Formula & Symmetry & Theory & Result \\
\hline
KCu2VS4 & Ama2 & r2SCAN+rVV10 & density 3.35 g cm⁻³; energy above the lowest-energy combination of other phases -9 meV per atom; cohesive energy (E$_{coh}$) 4.26 eV atom⁻¹ \\
Ni$_{2}$Ir$_{2}$Be$_{3}$B & Cmmm & PBE & ΔE$_{f}$ -0.45 eV atom⁻¹ \\